DFT-r2SCAN gives Sr4Sb2O (space group I4mm) (+2% uniaxial strain along [001], other dimensions held) a static dielectric constant of 19.